Within r²SCAN0, YPtF7 (P21, #4) is found to have a static k value of 6.
NaLuMgWO6 (P21) (no spin) was studied in DFT-r2SCAN, where its formation energy from the elements equals -2.9 eV atom⁻¹.
K2CdSnO4 (C2, #5) was studied in TASK, where its computed smallest vertical gap minus fundamental gap at the TASK level equals 0.00 eV.
Fe5Co2 (R-3m, #166) was studied in r²SCAN+rVV10, where its density ρ equals 8.30 g/cm³, its formation energy with respect to competing phases equals -1 meV/atom, its cohesive energy (E_coh) equals 5.08 eV atom⁻¹ and its density of states at the Fermi energy equals 0.29 per eV per atom.
rhombohedral lanthanum gallate was studied in r²SCANh, where its ε∞ equals 4.38, its min ω_opt(Γ) equals 44 cm⁻¹ and its wavenumber of the highest vibrational mode at the Brillouin zone center with TO–LO splitting equals 734 cm⁻¹.
Ca2Co(SO3)3 (P-1, #2) was studied in r²SCAN+U (remark: without scattering by spins), where its lattice thermal conductivity along the a axis at room temperature from the Boltzmann transport equation with r2SCAN+U equals 2.06 W/m·K, its b-axis κL at room temperature from the phonon BTE with r2SCAN+U equals 1.62 W/m·K, its c-axis lattice thermal conductivity at room temperature from the Boltzmann transport equation with r2SCAN+U equals 2.11 W/m·K, its largest eigenvalue of κ_lat (r2SCAN+U, phonon BTE, T = 300 K) equals 2.19 W/m·K and its κl,avg (300 K, isotopically pure, BTE, r²SCAN+U) equals 1.95 W/m·K.
Ruddlesden-Popper Sr3Fe2O6 was studied in DFT-r2SCAN, where its V/N equals 14 Å³ per atom.
Within r²SCAN+rVV10, CaV2O6 (C2/m) is found to have a density ρ of 3.27 g/cm³, a formation energy with respect to competing phases of 8 meV/atom and a cohesive energy (E_coh) of 6.08 eV atom⁻¹.
The (0001) surface plane of InSiTe3 (R-3, #148) was studied in r²SCAN+rVV10, where its surface formation energy equals 0.1 J/m2.
Within a symmetry test for piezoelectricity, Ca2FeO3Cl (P4/nmm, #129) is found to have a maximum energy harvesting figure of merit e31,f²/ε of 0.0 GPa, a piezoelectric d coefficient for hydrostatic loading of 0.0 pC/N, a maximum shear-mode piezoelectric charge coefficient of 0.0 pC/N and a k²_max (thickness-shear mode) of 0.0 %.
Within DFT-r2SCAN, KAs (P212121, #19) is found to have a computed electronic band gap of 1.0 eV.
Within DFT-r2SCAN, CaLaAuSi3 (Fmmm, #69) is found to have a modulus of elasticity in shear of 56 GPa and a Young's modulus of 137 GPa.